| Compound | System | Method | Remark | Result |
|---|---|---|---|---|
| clean TiN(100) | reaction [C4H9S]* + Ru(EtCp)(NC4H4) → EtCp* + [C4H9S]Ru(NC4H4) (Ru(EtCp)(NC4H4) = (ethylcyclopentadienyl)(pyrrolyl)ruthenium) at a full inhibitor layer of butanethiol (bound by BuSH → C4H9S* + ½ H2; 5.6 per nm²), 1.78 nm² cell, gas at 10 Pa | transition-state theory on r2SCAN+rVV10 | not checked against measurements; from a constrained structure, not a true saddle; its electronic state is in doubt; the reference layer relaxed to a lower form; with estimated vibrations | log10 of the prefactor of the reaction from the adsorbed state in s⁻¹ (250 °C) 13.1; log10 of the rate constant of the reaction from the adsorbed state in s⁻¹ (250 °C) -67.6 |
| clean rhodium (111) surface | reaction MoCl5 → MoCl4* + Cl* at a full inhibitor layer of butanethiol (bound by BuSH → C4H9S* + ½ H2; 7.0 per nm²), 0.99 nm² cell, gas at 10 Pa | transition-state theory on r2SCAN+rVV10 | not checked against measurements; a structure isn't fully relaxed; a surface atom is drawn up, over an unknown barrier; from a constrained structure, not a true saddle; r2SCAN+rVV10's magnetism here may be an artefact; the adsorbed precursor is ionized, so this holds only at about one per cell; with estimated vibrations | log10 of the prefactor of the reaction from the adsorbed state in s⁻¹ (400 °C) 11.6; log10 of the rate constant of the reaction from the adsorbed state in s⁻¹ (400 °C) -22.5 |